Simulation summary

## alpha-Al<sub>2</sub>O<sub>3</sub>, (Zn<sub>Al</sub> + Ca<sub>Al</sub>) complex, charge -1, spin 1/2, about C1 symmetry, nucleus: Ca with 6 O at 2.08 to 2.34 Å, part of the defect, 4.11 Å from the atom with the most spin
DD-PBE0 on HSE06 geometries results
remark: the isotropic part lacks core polarization
isotropic ⁴³Ca hyperfine coupling a: -11.8 MHz
anisotropic ⁴³Ca hyperfine constant b (A∥ = a + 2b): -3.38 MHz